Computed values

Within LDA, AsVSe4 (P-6m2) is found to have a N(E) within ~0.2 eV of EF of 0.487 states/eV per atom, a DOS spin polarization near EF of -18.81 % and a largest atomic spin magnetic moment of 0.778 μ_B.

Zr3WRu2Si3 (Amm2) (+1.5% biaxial strain in (100), no Poisson relaxation) was studied in PBE, where its N(E) within ~0.2 eV of EF equals 0.387 states/eV per atom, its energy relative to the unstrained structure equals 9.987 meV/atom and its half-trace of the in-plane stress tensor (compression negative) equals 6.303 GPa.

TiWO5 (Amm2) (-1.2% (010) biaxial strain) was studied in PBEsol+U, where its N(E) within ~0.2 eV of EF equals 0.083 states/eV per atom, its energy relative to the unstrained structure equals 5.808 meV/atom and its half-trace of the in-plane stress tensor (compression negative) equals -6.114 GPa.

Within LDA, TiZrN2 (P-6m2) is found to have a N(E) within ~0.2 eV of EF of 0.264 states/eV per atom.

Within PBEsol, CoRuSi2 (P4mm) (at 12 GPa) is found to have a N(E) within ~0.2 eV of EF of 0.572 states/eV per atom and an average Fermi velocity of 2.847 10⁵ m/s.

Within r2SCAN, Mg2SnCdS4 (P4/mmm) is found to have a N(E) within ~0.2 eV of EF of 0.059 states/eV per atom.

Zr2SSeTe2 (P3m1) (on the lattice of Mo2SSeTe2) was studied in PBE+D3(BJ), where its N(E) within ~0.2 eV of EF equals 0.928 states/eV per atom.

silver (Ag) (C2/m) was studied in MS2, where its N(E) within ~0.2 eV of EF equals 0.271 states/eV per atom and its average Fermi velocity equals 13.98 10⁵ m/s.

palladium silicide (Pd2Si) (P6_3/mmc) was studied in PBEsol, where its N(E) within ~0.2 eV of EF equals 0.456 states/eV per atom.

Sn4Ge3 (C2/m) was studied in WC+SOC, where its N(E) within ~0.2 eV of EF equals 0.483 states/eV per atom.

Within LDA, rock-salt ZrC (Fm-3m) (+2.4% biaxial strain in the (110) plane) is found to have a N(E) within ~0.2 eV of EF of 0.158 states/eV per atom and an average Fermi velocity of 5.353 10⁵ m/s.

PdCoGeSi (Pmn2_1) was studied in PBEsol, where its N(E) within ~0.2 eV of EF equals 0.374 states/eV per atom.